Simulation summary

RPBE run on InP (F-43m, cubic), ordered alloy formed by replacing 1 out of every 8 In atoms with C, In7CP8 (F-43m), uncharged cell, pure shear stress on (111) along [11-2], other stresses zero (remark: not checked against measurements; the pure host may fail in another way; earlier instabilities weren't tested) finished: Δτ_ideal/τ_ideal(pure host) = -42.5 %